DFT results

crystal, space group, system, theory, result
BaMgAuAg, R3m, -, DFT (r2SCAN), "density of states within about 0.2 eV of the Fermi level 0.504 states/eV per atom; mean Fermi velocity 6.149 10⁵ m/s; Drude plasma energy (mean over directions) 4.806 eV; Drude plasma energy (in the basal plane) 5.354 eV; Drude plasma energy (along c) 3.460 eV; resistivity times mean free path, ρλ (mean over directions) 15.66 10⁻¹⁶ Ω m²"
B2 AlIr, "Pm3̄m, no. 221", "(110) biaxial strain, ε = +0.75%", r²SCAN-L, "density of states within about 0.2 eV of the Fermi level 0.295 states/eV per atom; mean Fermi velocity 3.555 10⁵ m/s; energy relative to the unstrained cell 1.702 meV/atom; mean in-plane stress, positive in tension 3.016 GPa"
B₆NbV₂, "P6/mmm, no. 191", -, DFT (PBEsol), density of states within about 0.2 eV of the Fermi level 0.408 states/eV per atom; shear modulus (Hill average) 238.4 GPa; Young's modulus (Hill average) 564.6 GPa; elastic constant C11 670.6 GPa; elastic constant C12 121.8 GPa; elastic constant C13 156.6 GPa
TiCu2Al, Fm-3m, -1.5% uniaxial strain along [110], hybrid DFT (HSE06), "density of states within about 0.2 eV of the Fermi level 0.330 states/eV per atom; mean Fermi velocity 6.498 10⁵ m/s; energy relative to the unstrained cell 1.466 meV/atom; uniaxial stress, positive in tension -2.228 GPa"
CoLaP, "I4₁md, no. 109", fixed LaRhP cell, DFT (LDA), density of states within about 0.2 eV of the Fermi level 1.020 states/eV per atom; largest spin moment on one atom 0.000 μB
Ag3Si, P63/mmc, -, r²SCAN+SOC, density of states within about 0.2 eV of the Fermi level 0.269 states/eV per atom
VS₂ (vanadium disulfide), "R3̄m, no. 166", -, r²SCAN+rVV10, density of states within about 0.2 eV of the Fermi level 0.328 states/eV per atom; mean Fermi velocity 1.635 10⁵ m/s; spin polarisation near the Fermi level 56.42 %; largest spin moment on one atom 1.078 μB
GeSi2C2Sn, P3m1, +1.8% shear strain between [1-100] and [11-20], hybrid DFT (HSE06), density of states within about 0.2 eV of the Fermi level 0.095 states/eV per atom
AgInS₂ (silver indium sulfide), "Pmn2₁, no. 31", -, rev-vdW-DF2, density of states within about 0.2 eV of the Fermi level 0.076 states/eV per atom
AlIr₂Ti, "Fm3̄m, no. 225", -, DFT (r2SCAN), density of states within about 0.2 eV of the Fermi level 1.180 states/eV per atom; mean Fermi velocity 2.096 10⁵ m/s
NV₃, "P6₃22, no. 182", fixed Fe₃N cell, DFT (r2SCAN), density of states within about 0.2 eV of the Fermi level 1.098 states/eV per atom
ZrAgAl, P-6m2, +1.5% uniaxial strain along [0001], AM05, "density of states within about 0.2 eV of the Fermi level 0.675 states/eV per atom; mean Fermi velocity 3.671 10⁵ m/s; energy relative to the unstrained cell 0.581 meV/atom; uniaxial stress, positive in tension 1.125 GPa"
CoRuTa, "P6₃/mmc, no. 194", at 6 GPa, DFT (LDA), density of states within about 0.2 eV of the Fermi level 0.651 states/eV per atom
CdGeSe₂, "P4/mmm, no. 123", -, MS2, density of states within about 0.2 eV of the Fermi level 0.088 states/eV per atom
trigonal BaSi2, P-3m1, -0.75% biaxial strain in the (0001) plane, HSEsol, "density of states within about 0.2 eV of the Fermi level 0.221 states/eV per atom; mean Fermi velocity 6.281 10⁵ m/s; energy relative to the unstrained cell 1.388 meV/atom; mean in-plane stress, positive in tension -1.195 GPa"
Ir2C, Pnnm, -, DFT (r2SCAN), density of states within about 0.2 eV of the Fermi level 0.475 states/eV per atom
BiLa₂O₂PPd₂, "P4mm, no. 99", -, DFT (PBEsol), density of states within about 0.2 eV of the Fermi level 0.485 states/eV per atom; shear modulus (Hill average) 33.43 GPa; Young's modulus (Hill average) 88.08 GPa; elastic constant C11 153.6 GPa; elastic constant C12 62.51 GPa; elastic constant C13 65.15 GPa
Mg3Pt2Au, P4/mmm, "+1.5% biaxial strain in the (110) plane, other dimensions held", DFT (LDA), density of states within about 0.2 eV of the Fermi level 0.260 states/eV per atom
GeTa, "Cmcm, no. 63", -, DFT (PBEsol), "density of states within about 0.2 eV of the Fermi level 0.590 states/eV per atom; Drude plasma energy (mean over directions) 4.242 eV; resistivity times mean free path, ρλ (mean over directions) 12.64 10⁻¹⁶ Ω m²"
C₃NbVW, "Amm2, no. 38", -, DFT (r2SCAN), "density of states within about 0.2 eV of the Fermi level 0.656 states/eV per atom; Drude plasma energy (mean over directions) 3.886 eV; resistivity times mean free path, ρλ (mean over directions) 10.55 10⁻¹⁶ Ω m²"
Hg₃K₆O, "C2/m, no. 12", at 2 GPa, DFT (r2SCAN), density of states within about 0.2 eV of the Fermi level 0.521 states/eV per atom
ordered In₀.₇₅Ga₀.₂₅, "Pm3̄m, no. 221", -, DFT (LDA), density of states within about 0.2 eV of the Fermi level 0.471 states/eV per atom; mean Fermi velocity 11.41 10⁵ m/s
CuIn₅, "P3̄m1, no. 164", -, hybrid DFT (HSE06), density of states within about 0.2 eV of the Fermi level 0.381 states/eV per atom
Ge₂Lu₂NbTi, "P4̄m2, no. 115", -, DFT (r2SCAN), density of states within about 0.2 eV of the Fermi level 0.668 states/eV per atom
TiTe₂ (titanium ditelluride), "R3m, no. 160", -, r²SCAN+D3(BJ), density of states within about 0.2 eV of the Fermi level 0.539 states/eV per atom; mean Fermi velocity 2.044 10⁵ m/s
Ge₃PtY, "I4mm, no. 107", -, DFT (LDA), density of states within about 0.2 eV of the Fermi level 0.294 states/eV per atom
CGaHf₂, "R3̄m, no. 166", uniaxial [112̄0] strain of -0.75%, r²SCAN+SOC, density of states within about 0.2 eV of the Fermi level 0.261 states/eV per atom; mean Fermi velocity 6.676 10⁵ m/s
Al₂CaCu₂Sc, "P3̄m1, no. 164", -, DFT (LDA), density of states within about 0.2 eV of the Fermi level 0.491 states/eV per atom
CN₂Ti₂V, "I4/mmm, no. 139", -, DFT (LDA), density of states within about 0.2 eV of the Fermi level 0.390 states/eV per atom
AlMgNi₂, "P4/mmm, no. 123", uniaxial [110] strain of +1.5%, WC, density of states within about 0.2 eV of the Fermi level 0.537 states/eV per atom; mean Fermi velocity 4.963 10⁵ m/s
SrYAl4, F-43m, -0.5% biaxial strain in the (110) plane, hybrid DFT (HSE06), "density of states within about 0.2 eV of the Fermi level 0.464 states/eV per atom; energy relative to the unstrained cell 0.537 meV/atom; mean in-plane stress, positive in tension -0.771 GPa"
BiCuZn, "F4̄3m, no. 216", -, DFT (r2SCAN), density of states within about 0.2 eV of the Fermi level 0.306 states/eV per atom; mean Fermi velocity 10.66 10⁵ m/s